| crystal | case | method | remark | result |
|---|---|---|---|---|
| a-GaZnO (Ga:Zn = 1:5) | Zn atom (bonded to 4 O; to 5 O without the defect; 2.29 Å from the defect) at an O vacancy with one H 2.4 Å away (charge -1; as H on metal; the missing O was bonded to 4 Zn; the metals nearest to the vacant site are Zn at 1.6 Å, Zn at 1.6 Å, Zn at 1.8 Å, Zn at 2.3 Å and Zn at 3.2 Å) | r2SCAN meta-GGA | such values missed their lab check; a learned potential made the glass; the structure isn't a minimum in HSE06; it may ionize in a larger cell; metals trap two of the electrons, and in HSE06 such forms are almost never as stable as charge +1 | quadrupole coupling C_Q of ⁶⁷Zn 16.9 MHz; field-gradient asymmetry η 0.85 |
| InGaZnO4 (amorphous, low density, 5.24 g/cm³) | Zn atom (with a share of the trapped electrons; neighbours O at 1.92 and 2.05 Å; H at 1.81 Å; nearest metal In at 2.54 Å; 1.25 Å from the defect) at an O vacancy with one H 2.5 Å away (charge -1; as H on metal; the missing O was bonded to 1 In and 2 Zn; the metals nearest to the vacant site are Zn at 1.2 Å, In at 1.9 Å, Zn at 2.8 Å, Ga at 3.1 Å and Ga at 3.4 Å) | LAK on r²SCAN geometries | such values missed their lab check; a learned potential made the glass; metals trap two of the electrons, and in HSE06 such forms are almost never as stable as charge +1 | quadrupole coupling C_Q of ⁶⁷Zn -17.7 MHz; field-gradient asymmetry η 0.79 |
| a-InZnO (In:Zn = 2:1) | Zn atom (bonded to 5 O at 1.99 to 2.27 Å), defect-free, quenched sample 4 | r²SCAN with semicore states | such values missed their lab check; a learned potential made the glass | quadrupole coupling C_Q of ⁶⁷Zn 14.4 MHz |
| a-InZnO (In:Zn = 1:5) | Zn atom (bonded to 4 O; 3.70 Å from the defect) (the higher in coupling of 2 such) at an O vacancy with one H 2.3 Å away (charge -1; as H on metal; the missing O was bonded to 1 In and 4 Zn; the metals nearest to the vacant site are Zn at 1.5 Å, Zn at 1.7 Å, Zn at 2.0 Å, Zn at 2.4 Å and In at 2.4 Å) | LAK on r²SCAN geometries | such values missed their lab check; a learned potential made the glass; it may ionize in a larger cell; metals trap two of the electrons, and in HSE06 such forms are almost never as stable as charge +1 | quadrupole coupling C_Q of ⁶⁷Zn 23.6 MHz |
| In-Ga-Zn oxide (amorphous, 5:1:6 metal atomic ratio) | Zn atom (bonded to 4 O; 3.03 Å from the defect) at an O vacancy holding one H (charge -1; as H on metal; the missing O was bonded to 1 In, 1 Ga and 2 Zn; nearest metals Ga at 1.5 Å, Zn at 1.9 Å, In at 2.0 Å, Zn at 2.7 Å and Zn at 2.8 Å) | r2SCAN meta-GGA | such values missed their lab check; a learned potential made the glass; it may ionize in a larger cell; metals trap two of the electrons, and in HSE06 such forms are almost never as stable as charge +1 | quadrupole coupling C_Q of ⁶⁷Zn -20.0 MHz; field-gradient asymmetry η 0.60 |
| a-InZnO (In:Zn = 1:2) | Zn atom (bonded to 5 O; 3.35 Å from the defect) at interstitial H (charge +1; as a hydroxyl; nearest metals Zn at 2.5 Å, Zn at 2.6 Å, Zn at 2.6 Å, Zn at 2.7 Å and Zn at 2.9 Å) | LAK on r²SCAN geometries | such values missed their lab check; a learned potential made the glass | quadrupole coupling C_Q of ⁶⁷Zn -8.4 MHz |
| In-Ga-Zn oxide (amorphous, 2:1:3 metal atomic ratio) | Zn atom (bonded to 5 O at 1.95 to 2.31 Å), defect-free, quenched sample 6 | LAK on r²SCAN geometries | such values missed their lab check; a learned potential made the glass | quadrupole coupling C_Q of ⁶⁷Zn 26.1 MHz |
| a-GaZnO (Ga:Zn = 1:2) | Zn atom (bonded to 4 O; 3.20 Å from the defect) at interstitial H (charge +1; as a hydroxyl; nearest metals Ga at 2.4 Å, Zn at 2.5 Å, Zn at 2.5 Å, Zn at 2.7 Å and Zn at 2.7 Å) | LAK on r²SCAN geometries | such values missed their lab check; a learned potential made the glass; includes a lasting rearrangement of the glass; the sign means little, as η is near 1 | quadrupole coupling C_Q of ⁶⁷Zn -4.9 MHz |
| a-InZnO (In:Zn = 1:3) | Zn atom (bonded to 4 O at 1.90 to 2.05 Å) (the lower in coupling of 2 such), defect-free, quenched sample 6 | LAK on r²SCAN geometries | such values missed their lab check; a learned potential made the glass | quadrupole coupling C_Q of ⁶⁷Zn 17.5 MHz |
| amorphous In-Zn oxide (In:Zn = 1:1) | Zn atom (bonded to 4 O; 3.85 Å from the defect) at an O vacancy (charge +2; the missing O was bonded to 4 In; nearest metals In at 2.6 Å, In at 2.7 Å, In at 2.7 Å, In at 2.8 Å and Zn at 3.4 Å) | LAK on r²SCAN geometries | such values missed their lab check; a learned potential made the glass; includes a lasting rearrangement of the glass | quadrupole coupling C_Q of ⁶⁷Zn 24.2 MHz |
| a-GaZnO (Ga:Zn = 1:1) | Zn atom (bonded to 5 O at 1.91 to 2.28 Å), defect-free, quenched sample 4 | r²SCAN with semicore states | such values missed their lab check; a learned potential made the glass | quadrupole coupling C_Q of ⁶⁷Zn 35.6 MHz |
| a-GaZnO (Ga:Zn = 2:1) | Zn atom (bonded to 4 O; 3.93 Å from the defect) at interstitial H (charge -1; as a hydroxyl; nearest metals Zn at 2.3 Å, Ga at 2.4 Å, Ga at 2.5 Å, Ga at 2.7 Å and Ga at 2.8 Å) | HSE06 on r²SCAN geometries | such values missed their lab check; a learned potential made the glass; metals trap two of the electrons; includes a lasting rearrangement of the glass | quadrupole coupling C_Q of ⁶⁷Zn 34.8 MHz |
| amorphous In-Ga-Zn oxide (In:Ga:Zn = 1:3:6) | Zn atom (bonded to 4 O at 1.90 to 2.01 Å), defect-free, quenched sample 6 | LAK on r²SCAN geometries | such values missed their lab check; a learned potential made the glass | quadrupole coupling C_Q of ⁶⁷Zn 19.7 MHz |